First-principles data

When [Fe(C$_{3}$H$_{4}$N$_{2}$)$_{2}$(OH)(H$_{2}$O)$_{3}$]²⁺ in aqueous solution (octahedral, sextet, ligand bound by 2 ring N, protonated at ring N ×2; ligand, in any protonation state: imidazole) is calculated with B3LYP-D4/C-PCM with 12 explicit outer waters, the average Fe–N(ring) bond length is 2.105 Å, the average Fe–O distance to the hydroxo ligands is 1.883 Å, the average Fe–O distance to the coordinated water molecules is 2.119 Å, the count of donated hydrogen bonds to outer-sphere water is 8 and the number of hydrogen bonds accepted from outer-sphere water molecules is 2.